| formula | system | method | remark | reverse activation energy relative to the separately adsorbed products [eV] |
|---|---|---|---|---|
| HCOOH* → CHOH* + O* on Ru(0001) precovered with 5.9 CH$_3$/nm² | A = 1.02 nm² | RPBE//rev-vdW-DF2 | an adsorbed state may be short-lived | 0.92 |